DFT results

We ran r2SCAN+rVV10 on C₆H₁₆Cl₆HfN₂S₂ [P2₁/c] and found that its number of electrons in occupied 2p states per C atom is 2.9, its normalized first moment of the occupied C 2p projected density of states about the VBM is -4.60 eV, its number of electrons in occupied 3p states per S atom is 4.0, its normalized first moment of the occupied S 3p projected density of states about the VBM is -2.73 eV, its number of electrons in occupied 3p states per Cl atom is 5.5 and its normalized first moment of the occupied Cl 3p projected density of states about the VBM is -1.21 eV. When Hf₂NiN₂ [I4/mmm] is calculated with r²SCAN, the number of electrons in occupied 3d states per Ni atom is 8.7, the centre of gravity of the occupied Ni 3d states with respect to the Fermi energy is -2.45 eV, the number of electrons in occupied 5d states per Hf atom is 2.5, the centre of gravity of the occupied Hf 5d states with respect to the Fermi energy is -4.24 eV, the number of electrons in occupied 2p states per N atom is 4.2 and the centre of gravity of the occupied N 2p states with respect to the Fermi energy is -5.73 eV. When C11H7Cl2NS [P21] is calculated with r2SCAN+rVV10, the number of electrons in occupied 3p states per S atom is 3.9, the normalized first moment of the occupied S 3p projected density of states about the VBM is -2.72 eV, the number of electrons in occupied 3p states per Cl atom is 5.0 and the normalized first moment of the occupied Cl 3p projected density of states about the VBM is -3.40 eV. We ran r²SCAN on Ca2Pd5Zn12 [R-3m] and found that its number of electrons in occupied 4d states per Pd atom is 9.6, its centre of gravity of the occupied Pd 4d states with respect to the Fermi energy is -3.21 eV, its number of electrons in occupied 3d states per Zn atom is 10 and its centre of gravity of the occupied Zn 3d states with respect to the Fermi energy is -7.51 eV. When RbAuBrCl2 [C2/m] is calculated with r2SCAN+rVV10, the number of electrons in occupied 3p states per Cl atom is 5.5 and the normalized first moment of the occupied Cl 3p projected density of states about the VBM is -2.75 eV. We ran r2SCAN+rVV10 on K2CuVTe4 [Fddd] and found that its number of electrons in occupied 3p states per K atom is 6.0, its normalized first moment of the occupied K 3p projected density of states about the VBM is -14.17 eV, its number of electrons in occupied 3d states per Cu atom is 9.8, its normalized first moment of the occupied Cu 3d projected density of states about the VBM is -2.48 eV, its number of electrons in occupied 3d states per V atom is 3.9 and its normalized first moment of the occupied V 3d projected density of states about the VBM is -1.90 eV. When Y6BiSb3Se2 [C2/m] is calculated with r2SCAN+rVV10, the number of electrons in occupied 4d states per Y atom is 2.0, the centre of gravity of the occupied Y 4d states with respect to the Fermi energy is -3.30 eV, the number of electrons in occupied 6s states per Bi atom is 1.6, the centre of gravity of the occupied Bi 6s states with respect to the Fermi energy is -11.46 eV, the number of electrons in occupied 6p states per Bi atom is 3.8 and the centre of gravity of the occupied Bi 6p states with respect to the Fermi energy is -2.79 eV. When Cs3K2AuSb2 [R-3m] is calculated with r2SCAN+rVV10, the number of electrons in occupied 5s states per Sb atom is 1.8, the normalized first moment of the occupied Sb 5s projected density of states about the VBM is -7.98 eV, the number of electrons in occupied 5p states per Sb atom is 4.6 and the normalized first moment of the occupied Sb 5p projected density of states about the VBM is -0.81 eV. We ran r2SCAN+rVV10 on SnCaAs [P4/nmm] and found that its number of electrons in occupied 5s states per Sn atom is 1.5, its centre of gravity of the occupied Sn 5s states with respect to the Fermi energy is -7.36 eV, its number of electrons in occupied 5p states per Sn atom is 2.5, its number of electrons in occupied 4s states per As atom is 1.7, its centre of gravity of the occupied As 4s states with respect to the Fermi energy is -10.47 eV and its number of electrons in occupied 4p states per As atom is 4.5. We ran r²SCAN on BaMgC₂O₆ [R3̄m] and found that its number of electrons in occupied 5p states per Ba atom is 6.0, its normalized first moment of the occupied Ba 5p projected density of states about the VBM is -11.02 eV, its number of electrons in occupied 2p states per C atom is 1.4, its normalized first moment of the occupied C 2p projected density of states about the VBM is -6.33 eV, its number of electrons in occupied 2p states per O atom is 4.9 and its normalized first moment of the occupied O 2p projected density of states about the VBM is -3.49 eV. When C22H22Cl2CuN2O8S2 [P-1] is calculated with r2SCAN+rVV10, the number of electrons in occupied 2p states per N atom is 3.6, the normalized first moment of the occupied N 2p projected density of states about the VBM is -5.32 eV, the number of electrons in occupied 1s states per H atom is 0.7, the normalized first moment of the occupied H 1s projected density of states about the VBM is -5.73 eV, the number of electrons in occupied 3d states per Cu atom is 9.4 and the normalized first moment of the occupied Cu 3d projected density of states about the VBM is -2.24 eV. When ZnPdCa₂ [P2₁/m] is calculated with r²SCAN, the number of electrons in occupied 4d states per Pd atom is 9.7, the centre of gravity of the occupied Pd 4d states with respect to the Fermi energy is -3.05 eV, the number of electrons in occupied 3d states per Zn atom is 10 and the centre of gravity of the occupied Zn 3d states with respect to the Fermi energy is -7.47 eV. When Cs3Pb2PaO6 [P-3m1] is calculated with r²SCAN, the number of electrons in occupied 6d states per Pa atom is 1.8, the normalized first moment of the occupied Pa 6d projected density of states about the VBM is -2.60 eV, the number of electrons in occupied 5f states per Pa atom is 1.5, the normalized first moment of the occupied Pa 5f projected density of states about the VBM is -1.57 eV, the number of electrons in occupied 2p states per O atom is 4.9 and the normalized first moment of the occupied O 2p projected density of states about the VBM is -1.61 eV. When ZnCu₂SI₂ [Cmc2₁] is calculated with r2SCAN+rVV10, the number of electrons in occupied 3d states per Cu atom is 9.8, the normalized first moment of the occupied Cu 3d projected density of states about the VBM is -1.71 eV, the number of electrons in occupied 3d states per Zn atom is 10, the normalized first moment of the occupied Zn 3d projected density of states about the VBM is -7.49 eV, the number of electrons in occupied 3p states per S atom is 5.1 and the normalized first moment of the occupied S 3p projected density of states about the VBM is -4.02 eV. We ran r2SCAN+rVV10 on C6H10O3 [P-1] and found that its number of electrons in occupied 2p states per C atom is 2.7, its normalized first moment of the occupied C 2p projected density of states about the VBM is -5.27 eV, its number of electrons in occupied 1s states per H atom is 0.6, its normalized first moment of the occupied H 1s projected density of states about the VBM is -5.95 eV, its number of electrons in occupied 2p states per O atom is 4.8 and its normalized first moment of the occupied O 2p projected density of states about the VBM is -4.50 eV. When Ca3(SeO3)2Cl2 [C2] is calculated with r²SCAN, the number of electrons in occupied 4p states per Se atom is 2.1, the normalized first moment of the occupied Se 4p projected density of states about the VBM is -4.91 eV, the number of electrons in occupied 3p states per Cl atom is 5.8, the normalized first moment of the occupied Cl 3p projected density of states about the VBM is -1.74 eV, the number of electrons in occupied 2p states per O atom is 5.0 and the normalized first moment of the occupied O 2p projected density of states about the VBM is -2.69 eV. We ran r2SCAN+rVV10 on Y₂TmTl₃S₆ [C2/m] and found that its number of electrons in occupied 6s states per Tl atom is 1.9, its normalized first moment of the occupied Tl 6s projected density of states about the VBM is -4.62 eV, its number of electrons in occupied 6p states per Tl atom is 0.9, its number of electrons in occupied 5d states per Tm atom is 1.8, its number of electrons in occupied 4d states per Y atom is 1.7 and its number of electrons in occupied 3p states per S atom is 4.7. When Ga₃Rh₂Sr₂ [C2/m] is calculated with r²SCAN, the number of electrons in occupied 4d states per Rh atom is 8.6, the centre of gravity of the occupied Rh 4d states with respect to the Fermi energy is -2.32 eV, the number of electrons in occupied 4s states per Ga atom is 1.3, the centre of gravity of the occupied Ga 4s states with respect to the Fermi energy is -6.48 eV, the number of electrons in occupied 4p states per Ga atom is 2.3 and the centre of gravity of the occupied Ga 4p states with respect to the Fermi energy is -2.74 eV. When Ga₂Ba₂As₂P [C2/m] is calculated with r2SCAN+rVV10, the number of electrons in occupied 5p states per Ba atom is 6.0, the centre of gravity of the occupied Ba 5p states with respect to the Fermi energy is -14.31 eV, the number of electrons in occupied 4s states per Ga atom is 1.2, the centre of gravity of the occupied Ga 4s states with respect to the Fermi energy is -7.11 eV, the number of electrons in occupied 4p states per Ga atom is 2.0 and the number of electrons in occupied 4s states per As atom is 1.6. When BiNa₂CsBr₆ [R3] is calculated with r2SCAN+rVV10, the number of electrons in occupied 5p states per Cs atom is 6.0, the normalized first moment of the occupied Cs 5p projected density of states about the VBM is -6.57 eV, the number of electrons in occupied 6s states per Bi atom is 2.0, the normalized first moment of the occupied Bi 6s projected density of states about the VBM is -9.19 eV, the number of electrons in occupied 6p states per Bi atom is 2.0 and the number of electrons in occupied 4p states per Br atom is 5.6. When ZnGeF₆ [Fm3̄m] is calculated with r²SCAN, the number of electrons in occupied 2p states per F atom is 5.7 and the normalized first moment of the occupied F 2p projected density of states about the VBM is -2.00 eV. When SnPt₄Sc₅ [P4/mmm] is calculated with r²SCAN, the number of electrons in occupied 5p states per Sn atom is 3.1 and the centre of gravity of the occupied Sn 5p states with respect to the Fermi energy is -3.07 eV. When C₁₃H₁₁ClN₂O₇ [P1̄] is calculated with r2SCAN+rVV10, the number of electrons in occupied 2p states per C atom is 2.7, the normalized first moment of the occupied C 2p projected density of states about the VBM is -4.47 eV, the number of electrons in occupied 1s states per H atom is 0.7, the normalized first moment of the occupied H 1s projected density of states about the VBM is -5.27 eV, the number of electrons in occupied 2p states per O atom is 4.6 and the normalized first moment of the occupied O 2p projected density of states about the VBM is -2.67 eV. When C₂₄H₂₄MnN₆O₄ [P1̄] is calculated with r2SCAN+rVV10, the number of electrons in occupied 2p states per C atom is 2.6, the normalized first moment of the occupied C 2p projected density of states about the VBM is -6.12 eV, the number of electrons in occupied 2p states per O atom is 4.7 and the normalized first moment of the occupied O 2p projected density of states about the VBM is -4.47 eV.